Simulation summary

1. aluminum nitride, Zn(Al)-Mg(Al) associate, charge 0, spin 1, about Cs symmetry, nucleus: Al with 4 N at 1.88 to 1.89 Å, 1.88 Å from the atom with the most spin, mean of 2 alike: r2SCAN on HSE06 geometries (remark: the isotropic part lacks core polarization) ²⁷Al isotropic hyperfine coupling constant -12.2 MHz, ²⁷Al anisotropic hyperfine constant b (A∥ = a + 2b) 0.55 MHz
2. alpha-Al2O3 [R-3c], Hf on Al's site next to N on O's site, charge +1, spin 1/2, about C1 symmetry, nucleus: Al with 5 O at 1.81 to 2.04 Å and 1 N at 1.93 Å, 1.93 Å from the atom with the most spin: DD-PBE0 on HSE06 geometries (remark: the isotropic part lacks core polarization) ²⁷Al isotropic hyperfine coupling constant -23.5 MHz, ²⁷Al anisotropic hyperfine constant b (A∥ = a + 2b) 1.35 MHz